First-principles data

* hexagonal BaMnCO3F2 (space group P6_3/m, no. 176), FM ordering: PBEsol E_form -2.35 eV atom⁻¹